First-principles data

hexagonal LaIr<sub>5</sub> (#191)
functional: DFT-r2SCAN
crystal density: 17.11 g/cm3
energy relative to the most stable decomposition products: 81 meV atom⁻¹
cohesion energy: 6.90 eV atom⁻¹
DOS at E<sub>F</sub>: 1.24 per eV per atom

TaOsIrZn (F-43m)
functional: DFT-PBE
crystal density: 17.26 g/cm3
cohesion energy: 6.61 eV atom⁻¹
DOS at E<sub>F</sub>: 0.07 per eV per atom

cubic KIrBi (#198)
functional: DFT-r2SCAN
crystal density: 7.69 g/cm3
cohesion energy: 3.28 eV atom⁻¹
DOS at E<sub>F</sub>: 0.59 per eV per atom

Co4InSe4 (Cmmm)
functional: DFT-r2SCAN
crystal density: 5.59 g/cm3
energy relative to the most stable decomposition products: 151 meV atom⁻¹
cohesion energy: 3.70 eV atom⁻¹
DOS at E<sub>F</sub>: 0.41 per eV per atom

half-Heusler MnPtSn (#216)
functional: r2SCAN+rVV10
crystal density: 10.38 g/cm3
energy relative to the most stable decomposition products: -33 meV atom⁻¹
cohesion energy: 4.89 eV atom⁻¹
DOS at E<sub>F</sub>: 0.56 per eV per atom

tetragonal LiNi<sub>2</sub>Si<sub>2</sub> (#139)
functional: DFT-r2SCAN
crystal density: 4.48 g/cm3
energy relative to the most stable decomposition products: 49 meV atom⁻¹
cohesion energy: 4.43 eV atom⁻¹
DOS at E<sub>F</sub>: 0.36 per eV per atom

rhombohedral Cs<sub>4</sub>RaSbBr<sub>3</sub> (#160)
functional: r2SCAN+rVV10
crystal density: 4.67 g/cm3
energy relative to the most stable decomposition products: 107 meV atom⁻¹
cohesion energy: 2.92 eV atom⁻¹

hexagonal Mn<sub>2</sub>V<sub>3</sub>O<sub>8</sub> (#186)
functional: r2SCAN+U
crystal density: 4.52 g/cm3
energy relative to the most stable decomposition products: 50 meV atom⁻¹